According to HSE06, the Sc–N complex (Sc_Hf–N_O) in monoclinic HfO2 in #14 (charge -1, spin 1/2, on the O site with 4 Hf at a mean 2.20 Å, about C1 symmetry, nucleus: O with 3 Hf at 2.04 to 2.16 Å, 2.78 Å from the atom with the most spin) (remark: this charge is never the stable one) has a smallest-magnitude principal value of the ¹⁷O hyperfine tensor of -3.25 MHz, an intermediate-magnitude principal value of the ¹⁷O hyperfine tensor of -3.40 MHz, a ¹⁷O HFC principal value Aii (greatest in magnitude) of -20.1 MHz and a core spin-polarisation contribution to A_iso(¹⁷O) of 4.44 MHz.